First-principles data

AgGdSeSrTe₂ [Cmcm, #63]; r2SCAN+rVV10; band centre from the valence band top (filled shells, Te 5s) -10.64 eV; electrons per atom (filled shells, Te 5p) 4.9; band centre from the valence band top (filled shells, Te 5p) -2.06 eV; electrons per atom (filled shells, Se 4p) 4.9; band centre from the valence band top (filled shells, Se 4p) -2.84 eV
Ag₂BaI₈Th [P-1, #2]; r2SCAN+rVV10; band centre from the valence band top (filled shells, Th 5f) -1.45 eV; electrons per atom (filled shells, I 5p) 5.4; band centre from the valence band top (filled shells, I 5p) -1.94 eV
Br₆CsCuZr [C2, #5]; r2SCAN+rVV10; band centre from the valence band top (filled shells, Br 4p) -2.71 eV
ClInSe [P2₁/c, #14]; r2SCAN+rVV10; band centre from the valence band top (filled shells, Cl 3p) -2.69 eV
AgGa₂NaS₄ [I-4, #82]; r2SCAN; band centre from the valence band top (filled shells, S 3p) -2.39 eV
Cs4ZrTe4 [P42/nmc]; r2SCAN+rVV10; band centre from the valence band top (filled shells, Te 5p) -0.90 eV
Br₆RbTiTl₂ [P-1, #2]; r2SCAN+U+rVV10; band centre from the valence band top (filled shells, Ti 3d) -2.22 eV; electrons per atom (filled shells, Br 4p) 5.5; band centre from the valence band top (filled shells, Br 4p) -2.41 eV
SbScTe₃ [Pnma, #62]; r2SCAN+rVV10; band centre from the valence band top (filled shells, Te 5s) -10.85 eV; electrons per atom (filled shells, Te 5p) 4.5; band centre from the valence band top (filled shells, Te 5p) -2.36 eV
Cl₄I₂ReTl₂ [C2/m, #12]; r2SCAN+rVV10; band centre from the valence band top (filled shells, I 5p) -1.86 eV; electrons per atom (filled shells, Cl 3p) 5.4; band centre from the valence band top (filled shells, Cl 3p) -3.06 eV
EuMgNa₂Sb₂ [Pmc2₁, #26]; r2SCAN+rVV10; band centre from the valence band top (filled shells, Sb 5p) -2.47 eV
Cs2InVBr6 [Fm-3m]; r2SCAN+U+rVV10; band centre from the valence band top (filled shells, V 3d) -2.45 eV; electrons per atom (filled shells, Br 4p) 5.5; band centre from the valence band top (filled shells, Br 4p) -2.82 eV
SnTe₆Ti [C2/m, #12]; r2SCAN+rVV10; band centre from the valence band top (filled shells, Te 5s) -11.20 eV; electrons per atom (filled shells, Te 5p) 4.2; band centre from the valence band top (filled shells, Te 5p) -2.85 eV
Cs3Bi2Cl9 [P-3m1]; r2SCAN+rVV10; band centre from the valence band top (filled shells, Cl 3p) -1.95 eV
Br₈Ga₂Pd [C2/m, #12]; r2SCAN+rVV10; band centre from the valence band top (filled shells, Br 4p) -1.94 eV
Cl₆CrCsPu [C2, #5]; r2SCAN+U; band centre from the valence band top (filled shells, Pu 5f) -1.13 eV; electrons per atom (filled shells, Cl 3p) 5.5; band centre from the valence band top (filled shells, Cl 3p) -3.41 eV
K2TlGa3I6 [C2/m]; r2SCAN+rVV10; band centre from the valence band top (filled shells, Ga 4s) -3.44 eV; electrons per atom (filled shells, Ga 4p) 1.0; electrons per atom (filled shells, I 5p) 5.3; band centre from the valence band top (filled shells, I 5p) -1.94 eV
As₄GeSr₄ [P-43n, #218]; r2SCAN+rVV10; band centre from the valence band top (filled shells, As 4p) -1.47 eV
CdGaBrCl4 [C2/m]; r2SCAN+rVV10; band centre from the valence band top (filled shells, Br 4p) -1.31 eV; electrons per atom (filled shells, Cl 3p) 5.4; band centre from the valence band top (filled shells, Cl 3p) -1.89 eV
Br₆RhSb [C2, #5]; r2SCAN+rVV10; band centre from the valence band top (filled shells, Br 4p) -2.90 eV
double perovskite BiCl₆Cs₂Cu; r2SCAN+rVV10; band centre from the valence band top (filled shells, Cu 3d) -1.05 eV; electrons per atom (filled shells, Cl 3p) 5.6; band centre from the valence band top (filled shells, Cl 3p) -3.79 eV
Cl₆Hg₂Sn [C2/c, #15]; r2SCAN+rVV10; band centre from the valence band top (filled shells, Cl 3p) -2.39 eV
KLa₅Te₈ [I-4, #82]; r2SCAN+rVV10; band centre from the valence band top (filled shells, Te 5s) -10.22 eV; electrons per atom (filled shells, Te 5p) 4.6; band centre from the valence band top (filled shells, Te 5p) -1.87 eV
Ag₈GeTe₆ [P1, #1]; r2SCAN+rVV10; band centre from the valence band top (filled shells, Te 5s) -11.26 eV; electrons per atom (filled shells, Te 5p) 4.6; band centre from the valence band top (filled shells, Te 5p) -2.77 eV
InS₅Sr₂Ti [Cmc2₁, #36]; r2SCAN; band centre from the valence band top (filled shells, S 3p) -3.29 eV